Compound  Space group  System  Functional  Remark  Density of states within about 0.2 eV of the Fermi level [states/eV per atom]
hafnium chromium nitride HfCrN₂  P6̄m2, hexagonal  -  PBEsol  doubtful  0.409
tungsten molybdenum rhenium selenide WMo₂ReSe₈  -  ultrathin sheet, in the WMo₂ReS₈ lattice  optB86b-vdW  -  0.471